monoclinic Pt2 S3 Se2 Ta1 Te1 (Cm, no. 8) by mBEEF -> electronic DOS in a window of about ±0.4 eV centered on the Fermi energy 0.346 states/eV per atom
CsBeCl3 (Cmc21) by PBEsol+D3(BJ) -> calculated band gap 5.4 eV
orthorhombic Hf1 Sc1 Zr2 (Cmmm, no. 65) by PET-MAD-S 1.6 (machine-learned potential) -> B0 67 GPa
tetragonal Al2 W1 Zn1 (I4̄m2, no. 119), at a pressure of 15 GPa by DFT (PBEsol) -> calculated band gap 0.0 eV
tetragonal C1 Fe2 Ga2 Y1 (P4/mmm, no. 123), (001) biaxial strain, ε = -1.5% by optB88-vdW -> electronic DOS in a window of about ±0.2 eV centered on the Fermi energy 0.589 states/eV per atom, E(ε) − E(0) 7.666 meV per atom, average in-plane normal stress (+ tensile, − compressive) -6.079 GPa
hexagonal B1 Co1 (P6₃/mmc, no. 194), cell parameters taken from IrB by HSE06 hybrid DFT -> electronic DOS in a window of about ±0.2 eV centered on the Fermi energy 0.413 states/eV per atom, degree of spin polarisation around EF -47.25 %, maximum atom-resolved spin moment 1.702 μ_B
rhombohedral Cl6 Li2 Zr1 (R3̄, no. 148) by SevenNet-l3i5+D3(BJ) (machine-learned potential) -> lowest zone-center optical phonon frequency (negative if imaginary) 80.29 cm-1
cubic Ca1 Cd2 La1 (Fm3̄m, no. 225) by HSE06 hybrid DFT -> formation energy per atom -0.4 eV atom⁻¹
cubic Mg4 O1 Se3 (P4̄3m, no. 215) by MACE-MPA-0 (machine-learned potential) -> lowest zone-center optical phonon frequency (negative if imaginary) 81.56 cm-1
monoclinic As1 In1 S1 (P2₁/m, no. 11) by PET-OMat-S (machine-learned potential) -> B0 23 GPa
tetragonal Co1 Si1 Ta4 (I422, no. 97), +1.6% [110] uniaxial strain by PET-OMat-S (machine-learned potential) (remark: without LO-TO splitting) -> ω_max(Γ) 406 cm-1
hexagonal Lu2 Mg1 (P6₃/mmc, no. 194) by r²SCAN+SOC -> formation energy per atom 0.0 eV atom⁻¹
V6N (P-31m), on the lattice of Mn6N by r2SCAN meta-GGA -> electronic DOS in a window of about ±0.2 eV centered on the Fermi energy 1.153 states/eV per atom
tetragonal Ge1 Si1 (P4̄m2, no. 115), [100] axis strained by +3%, remaining dimensions unchanged by HSE06 hybrid DFT -> calculated min. direct gap 0.893 eV
triclinic P8 S3 Se1 (P1, no. 1) by r²SCAN+D3(BJ) -> me* 0.32 m₀
CrPdFe2Ni2 (Imm2) by HSEsol (remark: not the ground state) -> average volume per atom 13 Å^3/atom